Computed values

compound & symmetry & functional & result \\
\hline
HfTiCu$_4$ & Cmmm & DFT (r2SCAN) & Ti spin moment magnitude (with SOC) 0.67 μ_B \\
Zn2SnGeN4 & Pmn21 & DFT (r2SCAN) & electron DOS effective mass 0.14 m₀; effective density of states at the conduction band edge at room temperature 1.3e+18 per cm³; E$_{CB2}$ − E$_{CB1}$ 2.16 eV; effective mass of holes 0.89 m₀; hole DOS effective mass 1.4 m₀; valence-band effective DOS at room temperature 4.3e+19 per cm³ \\
HgAuAsS$_3$ & Cc & r²SCAN+rVV10 & Bader partial charge averaged over Hg sites 0.56 e; Bader partial charge averaged over Au sites 0.18 e; Bader partial charge averaged over As sites 0.86 e; Bader partial charge averaged over S sites -0.53 e \\
Sr$_3$Pd$_2$ & P4/mbm & DFT (r2SCAN) & width of the hyperbolic region 0.00 eV; mean imaginary part of the interband dielectric function from 800 to 2500 nm 31 \\
B2 GdZn & - & DFT (r2SCAN) & Bader partial charge averaged over Gd sites 1.19 e; Bader partial charge averaged over Zn sites -1.19 e \\
Rb2AgTaS4 & Fddd & r²SCAN+rVV10 & band-gap shift per unit pressure -11.0 meV/GPa; computed band gap volume deformation potential 0.21 eV; computed change in the smallest direct energy gap per unit volumetric strain 0.23 eV; bulk modulus −V(∂P/∂V) 19.3 GPa \\
Sr2MgRh2 & Immm & DFT (r2SCAN) & Mg–Rh nearest-neighbor distance 2.68 angstrom; Sr–Rh nearest-neighbor distance 3.14 angstrom \\
PbMn$_3$(PO$_4$)$_3$ & Imma & r²SCAN+U & electron DOS effective mass 1.9 m₀; effective density of states at the conduction band edge at room temperature 6.7e+19 per cm³; ΔE to next CB (same spin) 0.71 eV; effective mass of holes 8.0 m₀; hole DOS effective mass 11 m₀; valence-band effective DOS at room temperature 9.2e+20 per cm³ \\
Ca6Ga5Al & Cmmm & DFT (r2SCAN) & optical reflectivity R at 450 nm 55 %; optical reflectivity R at 550 nm 64 %; optical reflectivity R at 633 nm 69 %; optical reflectivity R at 650 nm 68 % \\
Na$_4$SnO$_4$ & Cmcm & hybrid DFT (HSE06) & computed minimum direct band gap 3.76 eV; computed E$_{gap}$ with SO coupling 3.76 eV; computed minimum direct band gap with spin-orbit coupling 3.76 eV \\
FeInCr2O8 & C2/m & r²SCAN+U & Cr–O nearest-neighbor distance 1.65 angstrom; Fe–O nearest-neighbor distance 1.94 angstrom; In–O nearest-neighbor distance 2.13 angstrom \\
Sr$_3$La(CN$_2$)$_2$F$_5$ & Cm & DFT (r2SCAN) & band-gap shift per unit pressure 49.4 meV/GPa; computed band gap volume deformation potential -4.07 eV; computed change in the smallest direct energy gap per unit volumetric strain -5.31 eV; bulk modulus −V(∂P/∂V) 82.4 GPa \\
BiCO$_3$ & R-3m & r²SCAN+rVV10 & electron occupation of the 6s subshell per bismuth atom 1.9; DOS-weighted average of E − E$_{VBM}$ over occupied Bi 6s states -9.61 eV; electron occupation of the 6p subshell per bismuth atom 1.8; DOS-weighted average of E − E$_{VBM}$ over occupied Bi 6p states -2.81 eV; electron occupation of the 2p subshell per carbon atom 1.4; DOS-weighted average of E − E$_{VBM}$ over occupied C 2p states -7.10 eV \\
Y$_2$Ga$_3$Al$_2$ & Cmcm & DFT (r2SCAN) & shortest Ga–Ga bond length 2.41 angstrom; Ga–Al nearest-neighbor distance 2.53 angstrom; Y–Ga nearest-neighbor distance 3.02 angstrom \\
YTiTaO$_6$ & P-31c & DFT (r2SCAN) & electron eff. mass (ab plane) 5.0 m₀; m$_e$*[001] 7.3 m₀ \\
LuCo$_3$ & R-3m & DFT (r2SCAN) & volume 14.0 Å^3/atom \\